DFT results

crystal; symmetry; case; functional; remark; result
an O vacancy in amorphous In-Ga-Zn oxide (In:Ga:Zn = 3:1:2); -; 168-atom sample no. 6; HSE06 (relaxed in HSE06) + transition-state theory with r²SCAN prefactors; "a learned potential made the glass; not checked against measurements; corrected for the glass's own relaxation; a lower path may be missing"; "activation energy of the defect diffusion coefficient, charge +2, 100–400 °C 1.46 eV; log10 of the pre-exponential factor of the diffusion coefficient in cm²/s, q = +2, from 100 to 400 °C -0.9"
alpha-quartz SiO2; P3221; S on O's site; DD-RSH-CAM; "the carriers may be the host's own; the host's gap may be too wide"; "(0/2-) transition level above the valence band 10.06 eV; (0/2-) transition level below the conduction band 0.86 eV"
indium zinc oxide (amorphous, 1 In per 5 Zn); -; "O atom (bonded to 1 In and 3 Zn; 3.26 Å from the defect) at an O vacancy (charge 0; the missing O was bonded to 1 In and 4 Zn; nearest metals Zn at 1.7 Å, Zn at 1.7 Å, In at 2.3 Å, Zn at 2.3 Å and Zn at 2.4 Å)"; LAK on r²SCAN geometries; "such values missed their lab check; a learned potential made the glass; it may ionize in a larger cell"; ¹⁷O quadrupole coupling constant (C_Q) 2.08 MHz
CHOH(ads) → CH(ads) + OH(ads) on mixed-terminated (Co/Si) CoSi(100); -; -; rev-vdW-DF2; -; "d(C–O) at the transition state for the bond being cleaved 1.89 Å; magnitude of the imaginary frequency at the transition state in the rigid-slab approximation 427 1/cm; net Bader charge of the adsorbate at the transition state -1.31 e; zero-point energy correction to the forward activation energy -0.06 eV"
TaN; Fm-3m; random substitution of nitrogen by carbon, 2.9 per 100 lattice sites, or 6% of the N sites; LDA on PBEsol geometries; the perfect host distorts too; electronic density of states at the Fermi energy, N(E_F) 0.28 states/(eV atom)
the reaction CH3NC(C)O* → CH3NCO* + C* on Ru(10-11); -; -; rev-vdW-DF2; -; "C–C distance at the transition state (breaking bond) 1.85 Å; magnitude of the imaginary frequency at the transition state in the rigid-slab approximation 466 1/cm; net Bader charge of the adsorbate at the transition state -1.11 e; zero-point energy correction to the forward activation energy -0.05 eV"
step Si3H8* + Cl* → SiH3SiH2SiH2* + HCl* on the Ni-terminated δ-Ni2Si(100) surface (axis setting b < a < c); -; -; r²SCAN+rVV10//rev-vdW-DF2; "the same calculation in rev-vdW-DF2 missed its lab check; an adsorbate has partly split; only an estimate, as no saddle converged"; activation energy relative to the separately adsorbed reactants 1.47 eV
gas-phase dissociation HfCp(OH) → HfCp + OH; -; -; PBE0-D3(BJ)//ωB97X-D3(BJ); not checked against measurements; bond strength (BDE, 0 K) 5.61 eV
aqueous [TiO(NO3)(OH)(H2O)3]; -; "distorted octahedral, singlet, ligand bound by 1 O; ligand, in any protonation state: nitrate"; B3LYP-D4/C-PCM with no outer waters; -; "O–H bond length for the most positively charged H 0.972 Å; ZPVE 277.7 kJ/mol; coordination number of Ti 6"
the gas-phase reaction WOCl4 + SiH4 → W(O)HCl3 + SiH3Cl; -; -; transition-state theory on PBE0-D3(BJ); not checked against measurements; "log10 of the pseudo-first-order rate coefficient (s⁻¹) at 200 °C under 100 Pa of the co-reactant -5.4; log10 of the pseudo-first-order rate coefficient (s⁻¹) at 300 °C under 100 Pa of the co-reactant -4.0; log10 of the pseudo-first-order rate coefficient (s⁻¹) at 400 °C under 100 Pa of the co-reactant -2.9"
amorphous oxide with a metal composition of In:Ga:Zn = 4:2:3; -; "In atom (bonded to 6 O; 3.72 Å from the defect) at interstitial H (charge -1; as a hydroxyl; nearest metals Ga at 2.4 Å, Zn at 2.5 Å, Ga at 2.8 Å, Ga at 2.9 Å and In at 3.0 Å)"; HSE06 on r²SCAN geometries; "such values missed their lab check, which had only other elements; a learned potential made the glass; it may ionize in a larger cell; metals trap two of the electrons, and in HSE06 such forms are almost never as stable as charge +1; includes a lasting rearrangement of the glass"; QCC C_Q for In-115 164 MHz
clean (110) surface of molybdenum; -; "reaction Ru(tmm)(CO)3 → Ru(tmm)(CO)2* + CO* (Ru(tmm)(CO)3 = tricarbonyl(trimethylenemethane)ruthenium) at a full inhibitor layer of acetylacetone (enol) (bound by Hacac → C5H7O2* + ½ H2; 3.3 per nm²), less one molecule per cell,, 1.54 nm² cell, gas at 10 Pa"; transition-state theory on rev-vdW-DF2//r²SCAN+rVV10; "not checked against measurements; from a constrained structure, not a true saddle; the product can fall back, so it assumes a further step that takes 1 s; the top may be a constrained point on the way into the layer; with estimated vibrations"; "common logarithm of the net per-site reaction rate in s⁻¹ at 150 °C, competition from other reactions ignored -4.7; common logarithm of the net per-site reaction rate in s⁻¹ at 250 °C, competition from other reactions ignored -5.1; common logarithm of the net per-site reaction rate in s⁻¹ at 350 °C, competition from other reactions ignored -6.6"